[r2SCAN] monoclinic Sc₆ZnS₅ [C2/m, no. 12]: absorption cross section per unit volume of a small sphere in water from 400 to 700 nm = 35 μm²/μm³, absorption cross section per unit volume of a small sphere in water from 700 to 1350 nm = 6.6 μm²/μm³
[r2SCAN] rhombohedral Zn₄Rh₃ [R3̄, no. 148]: absorption cross section per unit volume of a small sphere in water from 400 to 700 nm = 18 μm²/μm³, absorption cross section per unit volume of a small sphere in water from 700 to 1350 nm = 6.1 μm²/μm³
[r2SCAN] tetragonal Pd₆BaAs₂ [P4/mmm, no. 123]: absorption cross section per unit volume of a small sphere in water from 400 to 700 nm = 22 μm²/μm³, absorption cross section per unit volume of a small sphere in water from 700 to 1350 nm = 5.0 μm²/μm³
[r2SCAN] YPtAl2 [Cmcm]: absorption cross section per unit volume of a small sphere in water from 400 to 700 nm = 17 μm²/μm³, absorption cross section per unit volume of a small sphere in water from 700 to 1350 nm = 5.4 μm²/μm³
[r2SCAN] cubic GaIn₈Pt₃ [Pm3̄m, no. 221]: absorption cross section per unit volume of a small sphere in water from 400 to 700 nm = 14 μm²/μm³, absorption cross section per unit volume of a small sphere in water from 700 to 1350 nm = 4.5 μm²/μm³
[r2SCAN] tetragonal MoZr₅ [P4/mmm, no. 123]: absorption cross section per unit volume of a small sphere in water from 400 to 700 nm = 15 μm²/μm³, absorption cross section per unit volume of a small sphere in water from 700 to 1350 nm = 4.7 μm²/μm³
[r2SCAN] hexagonal AlCuTb [P6̄2m, no. 189]: absorption cross section per unit volume of a small sphere in water from 400 to 700 nm = 16 μm²/μm³, absorption cross section per unit volume of a small sphere in water from 700 to 1350 nm = 5.4 μm²/μm³
[r2SCAN] Ti9In2Ga [P4/mmm]: absorption cross section per unit volume of a small sphere in water from 400 to 700 nm = 16 μm²/μm³, absorption cross section per unit volume of a small sphere in water from 700 to 1350 nm = 3.6 μm²/μm³
[r2SCAN] orthorhombic GaRhY [Pnma, no. 62]: absorption cross section per unit volume of a small sphere in water from 400 to 700 nm = 16 μm²/μm³, absorption cross section per unit volume of a small sphere in water from 700 to 1350 nm = 5.9 μm²/μm³
[r2SCAN] cubic InPdNiSc [F4̄3m, no. 216]: absorption cross section per unit volume of a small sphere in water from 400 to 700 nm = 23 μm²/μm³, absorption cross section per unit volume of a small sphere in water from 700 to 1350 nm = 6.5 μm²/μm³
[r2SCAN] tetragonal Tl₃Tb₅ [I4/mcm, no. 140]: absorption cross section per unit volume of a small sphere in water from 400 to 700 nm = 21 μm²/μm³, absorption cross section per unit volume of a small sphere in water from 700 to 1350 nm = 6.1 μm²/μm³
[r2SCAN] Ti5Al2Sn [I4/mmm]: absorption cross section per unit volume of a small sphere in water from 400 to 700 nm = 16 μm²/μm³, absorption cross section per unit volume of a small sphere in water from 700 to 1350 nm = 4.9 μm²/μm³
[r²SCAN+rVV10] tetragonal Bi₅NiBa₂ [I4mm, no. 107]: absorption cross section per unit volume of a small sphere in water from 400 to 700 nm = 22 μm²/μm³, absorption cross section per unit volume of a small sphere in water from 700 to 1350 nm = 4.8 μm²/μm³
[r2SCAN] hexagonal Nb₃AsTe₃ [P6₃/m, no. 176]: absorption cross section per unit volume of a small sphere in water from 400 to 700 nm = 12 μm²/μm³, absorption cross section per unit volume of a small sphere in water from 700 to 1350 nm = 6.5 μm²/μm³
[r2SCAN] tetragonal ZnSr₄Ba [P4/mmm, no. 123]: absorption cross section per unit volume of a small sphere in water from 400 to 700 nm = 51 μm²/μm³, absorption cross section per unit volume of a small sphere in water from 700 to 1350 nm = 8.5 μm²/μm³
[r2SCAN] orthorhombic Zr₂ScY [Amm2, no. 38]: absorption cross section per unit volume of a small sphere in water from 400 to 700 nm = 13 μm²/μm³, absorption cross section per unit volume of a small sphere in water from 700 to 1350 nm = 4.2 μm²/μm³
[r2SCAN] orthorhombic InAg₃Mg₂La₃ [Amm2, no. 38]: absorption cross section per unit volume of a small sphere in water from 400 to 700 nm = 23 μm²/μm³, absorption cross section per unit volume of a small sphere in water from 700 to 1350 nm = 5.6 μm²/μm³
[r2SCAN] cubic AlCrCo₂ [Fm3̄m, no. 225]: absorption cross section per unit volume of a small sphere in water from 400 to 700 nm = 5.8 μm²/μm³, absorption cross section per unit volume of a small sphere in water from 700 to 1350 nm = 4.8 μm²/μm³
[r2SCAN] marcasite-type RuN₂: absorption cross section per unit volume of a small sphere in water from 400 to 700 nm = 15 μm²/μm³, absorption cross section per unit volume of a small sphere in water from 700 to 1350 nm = 4.7 μm²/μm³
[r2SCAN] Ag2Se [Cmcm]: absorption cross section per unit volume of a small sphere in water from 400 to 700 nm = 9.3 μm²/μm³, absorption cross section per unit volume of a small sphere in water from 700 to 1350 nm = 3.9 μm²/μm³
[r2SCAN] Ca3Pt3Cu [Cmcm]: absorption cross section per unit volume of a small sphere in water from 400 to 700 nm = 22 μm²/μm³, absorption cross section per unit volume of a small sphere in water from 700 to 1350 nm = 7.2 μm²/μm³
[r2SCAN] tetragonal AlNiON [P4/nmm, no. 129]: absorption cross section per unit volume of a small sphere in water from 400 to 700 nm = 19 μm²/μm³, absorption cross section per unit volume of a small sphere in water from 700 to 1350 nm = 8.0 μm²/μm³
[r²SCAN+rVV10] antifluorite IrK₂Br₆: absorption cross section per unit volume of a small sphere in water from 400 to 700 nm = 2.0 μm²/μm³, absorption cross section per unit volume of a small sphere in water from 700 to 1350 nm = 1.1 μm²/μm³
[r2SCAN] orthorhombic ordered Mg₀.₇₅Zn₀.₂₅ [Cmcm, no. 63]: absorption cross section per unit volume of a small sphere in water from 400 to 700 nm = 5.3 μm²/μm³, absorption cross section per unit volume of a small sphere in water from 700 to 1350 nm = 1.6 μm²/μm³